Task: estimate the r²SCAN+rVV10 result for a C atom (in a molecule with no bond to the surface; bonded to 2 H, N and C) of intact adsorbed BuNH2 on α-cristobalite SiO₂(101) surface with 2.4 OSi(CH3)3 and 2.4 OH groups per nm² (coverage 0.61 × 10¹⁴ cm⁻²) (remark: one of several forms of this termination).
Answer: bond length C-H 1.09 Å, bond length C-N 1.47 Å, bond length C-C 1.52 Å and height above the adsorbate-free surface's top heavy atom -0.5 Å

Task: estimate the r2SCAN result for an O atom (bonded to 2 In and 2 Zn; 2.70 Å from the defect) at interstitial H (charge -1; as a hydroxyl; nearest metals Zn at 2.5 Å, Zn at 2.6 Å, In at 2.7 Å, In at 2.7 Å and In at 2.8 Å) in amorphous In-Zn-O with In:Zn = 5:1 (remark: such values missed their lab check; a learned potential made the glass; it may ionize in a larger cell; metals trap two of the electrons, and in HSE06 such forms are almost never as stable as charge +1).
Answer: quadrupole coupling C_Q of ¹⁷O -1.70 MHz and field-gradient asymmetry η 0.21

Task: estimate the r2SCAN result for a single interstitial Rh atom in a-ZrO₂ (total cell charge -1, mean over cells of the lowest-energy site) (remark: a learned potential made the glass).
Answer: Bader charge of Rh -0.25 e and net spin moment 0.0 μB

Q: What does HISS give for near-interfacial oxygen vacancy in the SiO₂/Si(110) system (at a depth of 3.4 Å in amorphous SiO₂ from interface 2, 2-fold coordinated by Si) (remark: one site in one model; the carrier is trapped on other atoms nearby; its rebonding leaves an atom further out short of a bond; the same calculation in HSE06 missed its lab check)?
A: The effective correlation energy U (charge +1) is -1.06 eV.

Task: estimate the PBE0-D3(BJ) on r²SCAN+rVV10 geometries result for the reaction Ga-O + NH3 → Ga-NH2 + H-O of one molecule with one Ga-O bond in amorphous phase of InGaZnO₄ (at one 1.85 Å bond selected for low product energy, attacked Ga coordinated by 5 O, leaving O by 1 Ga and 2 In, its other bonds at 97° and 150° to the breaking bond) (remark: the same calculation in r2SCAN+rVV10 missed its lab check on reaction energies; a learned potential made the glass; other bonds change too; the search is unsure in glasses with a metal; the attacked bond doesn't fully break; includes a lasting rearrangement of the glass).
Answer: reaction energy (from the free gas and the empty glass, negative if favourable) -0.31 eV

Task: estimate the r²SCAN molecular dynamics result for a knocked-on tellurium atom in antimony telluride (Bi2Te3-type, 6 Sb nearest neighbours, 140 atoms, 0 K, lattice fixed at r2SCAN+rVV10, PKA launched about 3° off [0001], 48° away from a bonded neighbour, passing 2.4 Å from the Sb atom lying 2.1 Å ahead, one run with an 10.9 eV PKA).
Answer: kinetic energy of the struck atom (at 7.97 fs) 10.67 eV, kinetic energy of the struck atom (at 10.77 fs) 10.48 eV, kinetic energy of the struck atom (at 16.46 fs) 9.93 eV, kinetic energy of the struck atom (at 25.35 fs) 8.61 eV, kinetic energy of the struck atom (at 35.04 fs) 6.87 eV and kinetic energy of the struck atom (at 54.29 fs) 4.21 eV

Q: What does r²SCAN+rVV10 give for CHF₃ adsorbate on the clean (111) surface of aluminum (undissociated, 0.91 molecules/nm²) (remark: some Bader basins are ill defined)?
A: The net Bader charge on the adsorbate is -0.05 e.

Q: What does r²SCAN+rVV10 give for near-interfacial V_O in model 2 of an amorphous HfO₂/SiO₂ bilayer, both layers amorphous (1.2 Å into the amorphous SiO2 from interface 1, total charge 0, reaction: Si-Si + H2 → Si-H + H-Si) (remark: one path at one site in one model; an end point may not be fully relaxed; may include a change elsewhere in the stack; not checked against measurements)?
A: The forward barrier is 2.42 eV.

Q: What does r²SCAN+rVV10 give for Be/Ge co-substituted wurtzite GaN with cation-site fractions of 16.7% Be and 16.7% Ge (σ = 0, Ga₃₂Be₈Ge₈N₄₈ SQS (one configuration), homogeneous P reversal, wurtzite → h-BN-like → inverted wurtzite) (remark: this method missed its lab check; real films switch at far lower fields)?
A: The intrinsic coercive field from the path's steepest slope (forward) is 38.2 MV/cm and the intrinsic coercive field from the path's steepest slope (backward) is 38.7 MV/cm.

Q: What does r²SCAN with half a core hole give for an O atom (of a hydroxyl; neighbours In at 2.20 Å (which has 6 O), In at 2.21 Å (6 O), In at 2.38 Å (5 O); H at 0.967 Å; 0.97 Å from the defect) at interstitial H (charge +1; as a hydroxyl; nearest metals In at 2.6 Å, In at 2.7 Å, In at 2.7 Å, In at 3.0 Å and In at 3.1 Å) in amorphous indium gallium zinc oxide with an atomic ratio of In:Ga:Zn = 4:1:1 (remark: such values missed their lab check; a learned potential made the glass)?
A: The shift of the onset of the O K-edge absorption (relative to the same atom without the defect) is 2.31 eV and the shift of the centroid of the O K-edge absorption (relative to the same atom without the defect) is 1.47 eV.

Task: estimate the LAK on r²SCAN geometries result for thallium-doped InP (F-43m) with a dopant concentration of 3.1×10²⁰ atoms/cm³ (1.56% of the indium replaced) (periodically repeated neutral impurity, at the pure host's r2SCAN+rVV10 lattice constants, SOC not included) (remark: the same calculation in HSE06 missed its lab check).
Answer: calculated change in the band gap on doping (between the host-like band edges) -0.044 eV

Q: What does r²SCAN+rVV10 give for the reaction La-O + NH3 → La-NH2 + H-O of one molecule with one La-O bond in amorphous La2O3 (mean over 3 typical bonds) (remark: barely checked against measurements; a learned potential made the glass; probably about 0.2 eV too low, to judge by coupled cluster on molecules; the search is unsure in glasses with a metal; at some sites the attacked bond doesn't fully break; at some sites a higher saddle may lie on the way; at some sites it includes a lasting rearrangement of the glass)?
A: The transition-state energy (relative to the free gas and the empty glass) is 0.97 eV.

Task: estimate the rev-vdW-DF2 result for CN* on Al/Cu-terminated η2-CuAl(001) (b < c < a) (1.23 nm² of surface per periodic cell) (remark: not checked against measurements; the surface itself rearranges; may be far too high, as forms that rebuild the surface were set aside).
Answer: mean formation energy per adsorbate (9.7 per nm², against CH4(g), NH3(g) and H2(g)) 2.62 eV

Task: estimate the RPBE on r²SCAN geometries result for magnesium in an interstitial position (Mgᵢ) in rhodium silicide (Pnma) (remark: not checked against measurements; it pushes an atom of Si off its site).
Answer: solution energy (against bulk Mg) 2.72 eV

Q: What does HSE06 ΔSCF on r²SCAN+rVV10 geometries give for an N atom (bonded to 2 C and Hf; one of 2 alike) of intact adsorbed Hf(NEtMe)4 on unpassivated silicon (100) in the p(2×2) tilted-dimer structure (coverage 0.42 × 10¹⁴ cm⁻²) (remark: its lab check passed, but had no case like this)?
A: The core-level N 1s binding energy (from the vacuum level of the adsorbate-free surface, calibrated to one measured line) is 402.97 eV.

Task: estimate the HISS result for interstitial B near the interface of Si4O5N2 on Si(001) (0.5 Å into the amorphous Si4O5N2 from interface 2, bonded to 1 O + 2 Si at charge +1, bonded to 1 N + 1 O + 1 Si at charge -1) (remark: one site in one model; a metastable level in HSE06; includes a wider rearrangement of the stack; the same calculation in HSE06 missed its lab check).
Answer: transition level above valence band of Si (0/-1) 1.32 eV

Task: estimate the TASK result for C replacing O near the interface of an amorphous Al₂O₃ layer on amorphous InGaZnO₄ (at a depth of 6.9 Å in amorphous InGaZnO₄ from interface 1) (remark: one site in one model; shallow levels aren't counted; includes a wider rearrangement of the stack).
Answer: stable charge with the Fermi level at the VBM of amorphous InGaZnO4 6 e and stable charge with the Fermi level at the CBM of amorphous InGaZnO4 4 e

Q: What does HSE06 give for the silver-sodium pair (AgZn–NaZn) in zinc oxide (charge 0, spin 1, about Cs symmetry, nucleus: Zn with 4 O at 1.95 to 1.96 Å, 3.35 Å from the atom with the most spin, mean of 2 alike) (remark: the isotropic part lacks core polarization)?
A: The isotropic ⁶⁷Zn hyperfine coupling a is -5.61 MHz and the axial ⁶⁷Zn hyperfine coupling b (A∥ = a + 2b) is -0.65 MHz.

Task: estimate the PBEsol on r²SCAN geometries result for Be on Ru's site in amorphous Ru72B28 (mean over sites) (remark: the same calculation in r2SCAN missed its lab check; a learned potential made the glass; sites were chosen for an easy hop of the host's atom).
Answer: activation energy of the vacancy hop relative to Ru's own (barrier difference less binding) -0.12 eV

Task: estimate the PBEsol ΔSCF on r²SCAN+rVV10 geometries result for a surface Hf atom (bonded to 5 F and O, and to Cl of the adsorbate; 1.8 Å below the adsorbate-free surface's top heavy atom) beside intact adsorbed ZrCl4 on a-HfO₂ (6.7 F/nm²) (coverage 0.84 × 10¹⁴ cm⁻²) (remark: its lab check passed, but had no case like this; one small patch, and a learned potential made the glass; the surface is metastable, as it has a lower form; a bond of the surface opens; less sure for a transition metal in a compound).
Answer: core-level Hf 4f7/2 binding-energy shift (relative to the substrate's own line) 1.10 eV

Q: What does HSE06 on r²SCAN geometries give for an O atom (bonded to 3 Ga; 3.05 Å from the defect) at interstitial H (charge -1; as a hydroxyl; nearest metals Ga at 2.3 Å, Ga at 2.6 Å, In at 2.7 Å, Ga at 2.8 Å and Ga at 3.1 Å) in amorphous In-Ga-O with In:Ga = 1:5 (remark: such values missed their lab check; a learned potential made the glass; metals trap two of the electrons, and in HSE06 such forms are almost never as stable as charge +1)?
A: The quadrupole coupling C_Q of ¹⁷O is 5.09 MHz.

Q: What does r2SCAN give for an O atom (bonded to 3 In; 3.36 Å from the defect) at an O vacancy holding two H (charge +2; as one H on metal and a hydroxyl; the missing O was bonded to 3 In; nearest metals In at 2.2 Å, In at 2.3 Å, In at 2.4 Å, In at 3.2 Å and In at 3.2 Å) in In₂O₃ (amorphous) (remark: not checked against measurements; a learned potential made the glass; without the cell's charged background, about 0.2 eV higher per unit of positive charge; with the core hole its sign may differ)?
A: The initial-state O 1s binding-energy shift (relative to its element's mean in the defect-free film) is -0.45 eV and the initial-state O 1s binding-energy shift (relative to the same atom without the defect) is 0.08 eV.

Task: estimate the PBEsol at r²SCAN's lattice result for the carbon-carbon pair (CAl–CAl) in corundum (alumina) (charge -2, Ci symmetry, local vibrational mode: the highest of 5, shared by the defect's C and C) (remark: its lab check passed, but had no case like this).
Answer: harmonic wavenumber 1893 cm-1

Q: What does RPBE give for cobalt monosilicide (P2₁3) (B20 structure, tension along [110], transverse stresses relaxed) (remark: not checked against measurements)?
A: The engineering tensile strain at the peak stress is 13.5 %.